Simulation summary

[PET-OMAD-S (machine-learned potential)] ScBN2 (P3m1, No. 156): formation energy from the elements = -0.8 eV per atom